Computed values

Sc on Si's site next to a vacancy of C in 4H-SiC (P63mc) (on the hexagonal site of C and the quasi-cubic site of Si, net spin 0 μB at charge +1 and 1 μB at charge 0) was studied in HISS (remark: such values missed their lab check), where its emission linewidth at 0 K for electron capture by the +1 charge state equals 0.37 eV and its emission linewidth at 0 K for hole capture by the 0 charge state equals 0.42 eV. a shorted capacitor of polar (Pca21) HfO2 (111) between Pd(111) electrodes (6 cation planes thick, fcc Pd strained to fit the film, abrupt single-domain model, polarization counted from cubic fluorite) was studied in r²SCAN+rVV10 (remark: this method missed its lab check; includes any change in the interface's bonding), where its electron barrier change ΔΦ_n upon polarization switching (away from the electrode minus toward it) equals 0.17 eV and its screening length λ_eff equals 0.025 Å. Within r²SCAN+rVV10, the etch step (*O)3SiF + FNO(g) → (*O)2SiF2 + *ONO (FNO breaking the Si-O back bond) on SiO2 (amorphous, F coverage 4.1 nm⁻²) (at the Si atom initially bonded to one F (1.56 Å) and three O (1.61, 1.62, 1.64 Å), 1.64 Å bond cleaved, 1.45 nm² surface cell) (remark: one edge is a state of the slab's back; one patch of a glass that a learned potential made; one site of one small amorphous model; the surface is metastable, as it has a lower form) is found to have a position of the slab's highest filled level prior to reaction, with the vacuum level set to zero of -8.84 eV and an energy of the lowest unoccupied state of the initial slab, referenced to vacuum of -2.35 eV. Within DFT-r2SCAN, diffusion of the pair of substitutional C and a vacancy on N sites along the Σ5 (210)[001] symmetric tilt grain boundary in rock-salt TiN (remark: not checked against measurements) is found to have an activation energy for migration along [001] of 3.27 eV, an activation energy for migration along [1-20] of 3.52 eV, a lowest activation energy for migration along the boundary minus that in the bulk of -1.28 eV and a migration barrier in the easiest direction minus the bulk's, plus the segregation energy of -1.33 eV. Within HSE06 ΔSCF on r²SCAN+rVV10 geometries, an Al atom (in AlCl2; bonded to 2 Cl, and to 3 O of the surface) of reacted AlCl3 (split into AlCl2 (on Hf and O) and Cl (on Hf)) on hydroxylated monoclinic HfO2(001) surface (7.6 bridging OH/nm²) (surface coverage 0.95 nm⁻²) (remark: not checked against measurements; other products may be lower) is found to have an Al 2p3/2 chemical shift referenced to the aluminum atom bonded to 3 Cl in the free AlCl3 molecule of -2.99 eV. H absorbed interstitially beneath the Si-terminated (10-11) surface of hexagonal MoSi2 (most stable subsurface site within 2.15 Å of the surface, 1.4 H per nm²) was studied in RPBE on rescaled rev-vdW-DF2 geometries (remark: the same calculation in rev-vdW-DF2 missed its lab check on pure metals), where its E_abs = E(host + H) − E(host) − ½ E(H2, gas) equals 0.81 eV and its energy difference ΔE with respect to H at the surface adsorption site equals 1.12 eV. An ordered monolayer of the phosphonic acid C18H39O3P (R-PO(OH)2 → RPO3H* + ½ H2, R = octadecyl) on bare Nb(110) (5.21 molecules per nm², 2 per cell) was studied in r²SCAN+rVV10 on rev-vdW-DF2 geometries (remark: not checked against measurements), where its average reaction energy per adsorbate (uncoated surface and gas as reference, negative = favourable) equals -4.75 eV and its substrate workfunction (WF) before SAM deposition equals 4.68 eV. an interstitial O2 in amorphous InGaZnO_x (In:Ga:Zn = 1:3:2) (mean over sites beside voids) was studied in DFT-r2SCAN (remark: a learned potential made the glass; not checked against measurements, and a related check on crystals missed), where its effective electron–electron correlation energy U equals 0.04 eV. Within HSE06 + one-dimensional multiphonon theory, the (Al(Ga)–V(Ga)) defect complex in wurtzite GaN (No. 186) (total magnetic moment 3 μB for q = 0 and 2 μB for q = -1) (remark: the spin is unsure; other routes probably dominate; such values missed their lab check badly, and real capture can be far faster) is found to have a σ_p (direct multiphonon, 300 K, q = -1) of 1.9e-18 cm², a σ_p (direct multiphonon, 150 K, q = -1) of 1.7e-18 cm², a σ_p (direct multiphonon, 450 K, q = -1) of 3.5e-18 cm², a C_p (300 K, direct multiphonon capture, defect charge q = -1 before capture) of 1.9e-11 cm³/s and an E_a of the hole-capture cross-section σ_p(T) around 300 K (initial charge state q = -1) of 0.03 eV. The band of the umbrella of CH3 bonded to three Mo (mixed with the antisymmetric deformation of CH3 bonded to three Mo; one mode per cell) at the reacting site before the step Me* → CH2* + H* (earlier: Me is adsorbed alone) on bare molybdenum (110) substrate (simulation cell of 1.1 nm²) was studied in r²SCAN+rVV10 (remark: not checked against measurements), where its out-of-plane IR intensity per cell equals 18 km/mol. Rh on In's site in ZnInGaO4 (R3m) (ordered model, neutral, 1e20 defects/cm³, averaged over directions) was studied in r²SCAN + T-matrix and Boltzmann transport (remark: this method missed its lab check; the real, disordered material conducts heat much less well), where its lattice thermal conductivity at room temperature with defect scattering from the mass difference only equals 23.9 W/mK and its lattice thermal conductivity at room temperature with defect scattering from force-constant changes only equals 23.0 W/mK. Pt on Os's site at the I2 stacking fault on (0001) in Os (P63/mmc) was studied in DFT-r2SCAN (remark: not checked against measurements; the reference site may not be converged), where its E_seg at the site nearest the fault plane, negative for binding equals -0.491 eV. the gas-phase ion-pair formation e⁻ + BCl2(hfac) → BCl(hfac)⁺ + Cl⁻ + e⁻ (hfac: hexafluoroacetylacetonato) was studied in B2GP-PLYP-D3(BJ)//ωB97X-D3(BJ) (remark: not checked against measurements), where its thermochemical threshold at 0 K equals 6.94 eV. Within DD-PBE0 on HSE06 geometries, Li on Ga's site next to Ti on Ga's site in beta-Ga2O3 (C2/m) (charge 0, spin 1/2, on the Ga site with 4 O at a mean 1.84 Å and the Ga site with 6 O at a mean 2.00 Å, about C1 symmetry, nucleus: O with 2 Ga at 1.89 to 2.01 Å and 1 Li at 1.95 Å, with the most spin) is found to have a ¹⁷O Fermi contact term of -60.8 MHz, an anisotropic part b of the ¹⁷O hyperfine interaction (A∥ = a_iso + 2b) of -128 MHz, a ¹⁷O quadrupole coupling constant of -12.8 MHz and an atomic spin population (Voronoi partitioning) of 0.843 electrons. Within DD-PBE0 on HSE06 geometries, the (Mg(Al)–Zn(Al)) defect complex in wurtzite AlN (charge -1, spin 1/2, about Cs symmetry, nucleus: Al with 4 N at 1.86 to 1.90 Å, 1.86 Å from the atom with the most spin, mean of 2 alike) is found to have a ²⁷Al quadrupolar coupling constant of 3.19 MHz and an atomic spin population (Voronoi partitioning) of -0.002 electrons. A Cu(Y) center in bixbyite Y2O3 (charge +1, spin 1/2, on the Y site with 6 O at a mean 2.28 Å, about C1 symmetry, nucleus: Y with 6 O at 2.21 to 2.37 Å, 2.37 Å from the atom with the most spin) was studied in DFT-HSE06 (remark: hardly checked against measurements for such a metal; the isotropic part lacks core polarization), where its isotropic HFCC of ⁸⁹Y equals 5.00 MHz and its ⁸⁹Y dipolar hyperfine coupling constant T (A∥ = A_iso + 2T) equals 0.19 MHz.